First-principles data

When TiB4 (space group Immm) is calculated with PBE, the ΔHf is -0.2 eV/atom. We ran r²SCAN+U on CoAsO4 (space group Imma) and found that its ΔHf is -1.2 eV/atom. When CsLaTa2O7 (space group P4/mmm) is calculated with r²SCANh, the ΔHf is -3.2 eV/atom. We ran r²SCAN+U on Sr2MnReO6 (space group Fm-3m) and found that its ΔHf is -2.6 eV/atom. We ran PBE on Rb2PdTeO5 (space group P2_1/m) and found that its ΔHf is -1.2 eV/atom. When Cs3Ag3Sb2 (space group R-3m) is calculated with r²SCAN, the ΔHf is -0.4 eV/atom. We ran r²SCAN+rVV10 on LiAgGa2Te4 (space group I-4) and found that its ΔHf is -0.5 eV/atom. When BaFe4S7 (space group P1) is calculated with r²SCAN, the ΔHf is -0.9 eV/atom. We ran r²SCAN on ScRuZn2 (space group Fm-3m) and found that its ΔHf is -0.3 eV/atom. When Cs3BAs2 (space group C2/c) is calculated with PBE, the ΔHf is -0.4 eV/atom. When ordered Ta0.5Nb0.5ClF3 (space group C2) is calculated with r²SCAN+rVV10, the ΔHf is -2.9 eV/atom. When NiVO3 (space group C2/m) is calculated with r²SCAN, the ΔHf is -2.0 eV/atom.